DFT results

At the r2SCAN+rVV10 level, InSbO3 [Pnma] shows a volume of 13.3 A^3/atom.
At the r²SCAN level, Al2H3F3 [P1, #1] shows a volume of 9.9 A^3/atom.
At the r²SCAN level, the (102) surface plane of CdBe3Te4 (cadmium beryllium telluride) [I-42m, #121] shows an E_vac − E_VBM of 5.55 eV.
According to r²SCAN, Nb5C4N [I4/m, #87] has a calculated bandgap energy of 0.00 eV.